Calculated properties

With PET-MAD-S 1.6 (machine-learned potential), we obtain for the (11-20) surface of AgCu (R-3m) (4.1 Å film) a specific surface energy of 1.33 J m⁻².

Calculations on the (100) surface of lithium metazirconate (Li2ZrO3) (Cmmm, orthorhombic) (4.2 Å thick) with PET-MAD-S 1.6+D3(BJ) (machine-learned potential) yield a specific surface energy of 1.02 J m⁻².

With rVV10, we obtain for the (101) surface of Ni2TlSe2 (I4/mmm) (7.3 Å film) (remark: doubtful: it includes the strain energy of another functional's geometry) a specific surface energy of 0.58 J m⁻².

Calculations on the (10-10) surface of Ru1 Ti4 (R-3m, rhombohedral) (7.7 Å thick) with PBEsol yield a specific surface energy of 2.45 J m⁻².

With N12, we obtain for the (110) surface of Au1 Cu2 (I4/mmm, tetragonal) (10.8 Å thick) (remark: doubtful: it includes the strain energy of another functional's geometry) a specific surface energy of 1.16 J m⁻².

Calculations on the (110) surface of Au1 In2 Pd8 (C2/m, monoclinic) (7.7 Å thick) with HSE06 (remark: doubtful: it includes the strain energy of another functional's geometry) yield a specific surface energy of 1.42 J m⁻².

Calculations on the (010) surface of Au4 Hf1 Sc1 (C2/m, monoclinic) (8.8 Å thick) with vdW-DF3-opt2 (remark: doubtful: it includes the strain energy of another functional's geometry) yield a specific surface energy of 2.03 J m⁻².

With PBEsol, we obtain for the (110) surface of O1 Ti2 Zn1 (Cmcm, orthorhombic) (8.7 Å thick) a specific surface energy of 1.96 J m⁻².

With PET-OMat-S (machine-learned potential), we obtain for the (010) surface of Cu2CdSiSe3Te (Cm) (8.2 Å film) a specific surface energy of 0.36 J m⁻².

With HSE06, we obtain for the (010) surface of Cu2 Rb2 S4 Zr1 (C2/m, monoclinic) (3.8 Å thick) a specific surface energy of 0.20 J m⁻².

With r2SCAN+SOC, we obtain for the (100) surface of N1 Zn1 Zr2 (Cmcm, orthorhombic) (6.5 Å thick) (remark: doubtful: the cells may differ in a second way, such as a distortion that only some of them made, so their differences needn't come from the stated change) a specific surface energy of 2.10 J m⁻².

Calculations on the (11-20) surface of Al1 C1 O1 Y1 (P63mc, hexagonal) (5.1 Å thick) with PBEsol yield a specific surface energy of 1.93 J m⁻².

Calculations on the (10-10) surface of yttrium selenide fluoride (YSeF) (P63/mmc, hexagonal) (10.5 Å thick) with r2SCAN+D3(BJ) yield a specific surface energy of 1.12 J m⁻².

With r2SCAN, we obtain for the (100) surface of Cu1 In1 Mg4 (C2/c, monoclinic) (7.6 Å thick) a specific surface energy of 0.92 J m⁻².

Calculations on the (11-20) surface of MgV4AlC2 (P-6m2) (7.3 Å film) with r2SCAN+D3(BJ) yield a specific surface energy of 3.15 J m⁻².

Calculations on the (100) surface of Pd3 Pt4 Sb1 (I4/mmm, tetragonal) (7.9 Å thick) with HSE12s (remark: doubtful: it includes the strain energy of another functional's geometry) yield a specific surface energy of 1.52 J m⁻².

Calculations on the (10-10) surface of Au3 In1 Sc2 (P-3m1, trigonal) (12.3 Å thick) with PBEsol yield a specific surface energy of 1.28 J m⁻².

With PBEsol, we obtain for the (100) surface of Au8 Co1 (I4/mmm, tetragonal) (13.0 Å thick) (remark: not the ground state; doubtful) a specific surface energy of 1.27 J m⁻².

With r2SCAN+rVV10, we obtain for the (100) surface of Hg2 Mg3 Se5 (I-4m2, tetragonal) (8.5 Å thick) a specific surface energy of 0.48 J m⁻².

Calculations on the (0001) surface of Pt2 Te1 (P63/mmc, hexagonal) (13.0 Å thick) with PBEsol yield a specific surface energy of 2.08 J m⁻².

With HSE06, we obtain for the (11-20) surface of La3Bi2S (P-3m1) (4.5 Å film) (remark: doubtful: it includes the strain energy of another functional's geometry) a specific surface energy of 0.76 J m⁻².

With optB88-vdW, we obtain for the (001) surface of As1 Ti2 (I4/mmm, tetragonal) (7.0 Å thick) (remark: doubtful: it includes the strain energy of another functional's geometry) a specific surface energy of 1.72 J m⁻².

With r2SCAN+SOC, we obtain for the (11-20) surface of Mg4 Pt1 Si2 (R-3m, rhombohedral) (6.6 Å thick) (remark: doubtful: it includes the strain energy of another functional's geometry) a specific surface energy of 0.99 J m⁻².

Calculations on the (0001) surface of In4 Rh3 (R-3m, rhombohedral) (14.5 Å thick) with r2SCAN yield a specific surface energy of 1.08 J m⁻².

With HSE06, we obtain for the (110) surface of Au5 La1 Y4 (P4/mmm, tetragonal) (10.0 Å thick) (remark: doubtful: it includes the strain energy of another functional's geometry) a specific surface energy of 0.98 J m⁻².

Calculations on the (001) surface of Al2 Co1 Ni2 (I4/mmm, tetragonal) (14.4 Å thick) with HISS (remark: doubtful: it includes the strain energy of another functional's geometry) yield a specific surface energy of 2.36 J m⁻².

Calculations on the (001) surface of Nb3 Ti4 (I4/mmm, tetragonal) (11.1 Å thick) with r2SCAN yield a specific surface energy of 2.56 J m⁻².

With optB88-vdW, we obtain for the (110) surface of Al1 Cu2 Ta1 (P4/mmm, tetragonal) (8.1 Å thick) (remark: doubtful: it includes the strain energy of another functional's geometry) a specific surface energy of 1.99 J m⁻².

Calculations on the (100) surface of RbMnSe2 (I-4m2) (3.9 Å film) with HSE06 (remark: doubtful: it includes the strain energy of another functional's geometry) yield a specific surface energy of 0.34 J m⁻².

With MS-PBEl, we obtain for the (110) surface of CsCl-type neptunium monoarsenide (Pm-3m, cubic) (14.6 Å thick) (remark: doubtful: it includes the strain energy of another functional's geometry) a specific surface energy of 0.92 J m⁻².

With LDA, we obtain for the (101) surface of Au1 Co2 Zr2 (P4/mbm, tetragonal) (10.3 Å thick) (remark: doubtful: it includes the strain energy of another functional's geometry) a specific surface energy of 2.15 J m⁻².

Calculations on the (110) surface of Nb1 Si4 Ti1 (C2/m, monoclinic) (10.2 Å thick) with MACE-MPA-0 (machine-learned potential) yield a specific surface energy of 2.00 J m⁻².